First-principles data

r2SCAN run on Ba2MgPoO6 (Fm-3m) finished: calculated density = 7.03 g cm⁻³, E_hull (compound itself excluded from the hull) = -71 meV/atom, cohesion energy = 4.79 eV atom⁻¹
r2SCAN+U run on FeTcO3 (Pna2_1) finished: calculated density = 6.35 g cm⁻³
r2SCAN+U run on CuCoF6 (P2_1/c) finished: calculated density = 4.27 g cm⁻³, E_hull (compound itself excluded from the hull) = -10 meV/atom
r2SCAN run on CsLaZnTe3 (Cmcm) finished: calculated density = 5.02 g cm⁻³, E_hull (compound itself excluded from the hull) = -4 meV/atom, cohesion energy = 3.52 eV atom⁻¹ [experiment: density 5.248 g/cm³ (orthorhombic, 153 K, calculated from X-ray cell)]